First-principles data

When the isolated neutral H–Hg diatomic system (lowest electronic state found) is calculated with scalar-relativistic r2SCAN, the highest occupied molecular orbital (HOMO) energy at r = 0.7 Å is -3.24 eV, the highest occupied molecular orbital (HOMO) energy at r = 0.8 Å is -3.36 eV, the highest occupied molecular orbital (HOMO) energy at r = 0.9 Å is -3.51 eV, the highest occupied molecular orbital (HOMO) energy at r = 1 Å is -3.70 eV, the highest occupied molecular orbital (HOMO) energy at r = 1.1 Å is -3.91 eV and the highest occupied molecular orbital (HOMO) energy at r = 1.2 Å is -4.13 eV.
When the isolated neutral Ge–Ba diatomic system (lowest electronic state found) is calculated with scalar-relativistic r2SCAN, the highest occupied molecular orbital (HOMO) energy at r = 1.3 Å is -3.98 eV, the highest occupied molecular orbital (HOMO) energy at r = 1.4 Å is -3.94 eV, the highest occupied molecular orbital (HOMO) energy at r = 1.5 Å is -3.86 eV, the highest occupied molecular orbital (HOMO) energy at r = 1.6 Å is -3.75 eV, the highest occupied molecular orbital (HOMO) energy at r = 1.8 Å is -3.51 eV and the highest occupied molecular orbital (HOMO) energy at r = 2 Å is -3.27 eV.
When an isolated pair of neutral B and Ir atoms (lowest electronic state found) is calculated with scalar-relativistic r2SCAN, the highest occupied molecular orbital (HOMO) energy at r = 0.2 Å is -3.63 eV, the highest occupied molecular orbital (HOMO) energy at r = 0.25 Å is -3.64 eV, the highest occupied molecular orbital (HOMO) energy at r = 0.3 Å is -3.69 eV, the highest occupied molecular orbital (HOMO) energy at r = 0.35 Å is -3.85 eV, the highest occupied molecular orbital (HOMO) energy at r = 0.4 Å is -4.01 eV and the highest occupied molecular orbital (HOMO) energy at r = 0.45 Å is -4.10 eV.
We ran scalar-relativistic r2SCAN on an isolated pair of neutral B and Y atoms (lowest electronic state found) and found that its highest occupied molecular orbital (HOMO) energy at r = 0.125 Å is -4.12 eV, its highest occupied molecular orbital (HOMO) energy at r = 0.15 Å is -4.10 eV, its highest occupied molecular orbital (HOMO) energy at r = 0.2 Å is -4.11 eV, its highest occupied molecular orbital (HOMO) energy at r = 0.25 Å is -4.10 eV, its highest occupied molecular orbital (HOMO) energy at r = 0.3 Å is -3.75 eV and its highest occupied molecular orbital (HOMO) energy at r = 0.35 Å is -2.98 eV.
We ran scalar-relativistic r2SCAN on the isolated neutral Rh–Tl diatomic system (lowest electronic state found) and found that its highest occupied molecular orbital (HOMO) energy at r = 1.5 Å is -4.04 eV, its highest occupied molecular orbital (HOMO) energy at r = 1.6 Å is -3.96 eV, its highest occupied molecular orbital (HOMO) energy at r = 1.8 Å is -3.92 eV, its highest occupied molecular orbital (HOMO) energy at r = 2 Å is -3.89 eV, its highest occupied molecular orbital (HOMO) energy at r = 2.2 Å is -4.19 eV and its highest occupied molecular orbital (HOMO) energy at r = 2.4 Å is -4.22 eV.
We ran scalar-relativistic r2SCAN on the isolated neutral Cr–Sr diatomic system (lowest electronic state found) and found that its highest occupied molecular orbital (HOMO) energy at r = 1.2 Å is -3.99 eV, its highest occupied molecular orbital (HOMO) energy at r = 1.3 Å is -3.56 eV, its highest occupied molecular orbital (HOMO) energy at r = 1.4 Å is -3.24 eV, its highest occupied molecular orbital (HOMO) energy at r = 1.5 Å is -3.00 eV, its highest occupied molecular orbital (HOMO) energy at r = 1.6 Å is -2.88 eV and its highest occupied molecular orbital (HOMO) energy at r = 1.8 Å is -2.97 eV.
When an isolated pair of neutral N and Mn atoms (lowest electronic state found) is calculated with scalar-relativistic r2SCAN, the highest occupied molecular orbital (HOMO) energy at r = 0.9 Å is -3.52 eV, the highest occupied molecular orbital (HOMO) energy at r = 1 Å is -3.81 eV, the highest occupied molecular orbital (HOMO) energy at r = 1.1 Å is -3.82 eV, the highest occupied molecular orbital (HOMO) energy at r = 1.2 Å is -3.91 eV, the highest occupied molecular orbital (HOMO) energy at r = 1.3 Å is -3.98 eV and the highest occupied molecular orbital (HOMO) energy at r = 1.4 Å is -4.41 eV.
When the isolated neutral Al–Cs diatomic system (lowest electronic state found) is calculated with scalar-relativistic r2SCAN, the highest occupied molecular orbital (HOMO) energy at r = 0.25 Å is -2.92 eV, the highest occupied molecular orbital (HOMO) energy at r = 0.3 Å is -2.30 eV, the highest occupied molecular orbital (HOMO) energy at r = 0.35 Å is -2.49 eV, the highest occupied molecular orbital (HOMO) energy at r = 0.4 Å is -2.73 eV, the highest occupied molecular orbital (HOMO) energy at r = 0.45 Å is -2.44 eV and the highest occupied molecular orbital (HOMO) energy at r = 0.5 Å is -3.22 eV.
We ran scalar-relativistic r2SCAN on an isolated pair of neutral C and Cs atoms (lowest electronic state found) and found that its highest occupied molecular orbital (HOMO) energy at r = 1.6 Å is -3.50 eV, its highest occupied molecular orbital (HOMO) energy at r = 1.8 Å is -3.14 eV, its highest occupied molecular orbital (HOMO) energy at r = 2 Å is -3.00 eV and its highest occupied molecular orbital (HOMO) energy at r = 2.2 Å is -3.22 eV.
When an isolated pair of neutral Co and Zr atoms (lowest electronic state found) is calculated with scalar-relativistic r2SCAN, the highest occupied molecular orbital (HOMO) energy at r = 0.6 Å is -3.06 eV, the highest occupied molecular orbital (HOMO) energy at r = 0.7 Å is -3.00 eV, the highest occupied molecular orbital (HOMO) energy at r = 0.8 Å is -2.92 eV, the highest occupied molecular orbital (HOMO) energy at r = 0.9 Å is -3.01 eV, the highest occupied molecular orbital (HOMO) energy at r = 1 Å is -3.13 eV and the highest occupied molecular orbital (HOMO) energy at r = 1.1 Å is -3.20 eV.
We ran scalar-relativistic r2SCAN on the isolated neutral Sr–Re diatomic system (lowest electronic state found) and found that its highest occupied molecular orbital (HOMO) energy at r = 1.4 Å is -4.31 eV, its highest occupied molecular orbital (HOMO) energy at r = 1.5 Å is -3.73 eV, its highest occupied molecular orbital (HOMO) energy at r = 1.6 Å is -3.22 eV, its highest occupied molecular orbital (HOMO) energy at r = 1.8 Å is -2.62 eV, its highest occupied molecular orbital (HOMO) energy at r = 2 Å is -3.71 eV and its highest occupied molecular orbital (HOMO) energy at r = 2.2 Å is -3.50 eV.
When the isolated neutral S–Ni diatomic system (lowest electronic state found) is calculated with scalar-relativistic r2SCAN, the highest occupied molecular orbital (HOMO) energy at r = 1.8 Å is -5.68 eV.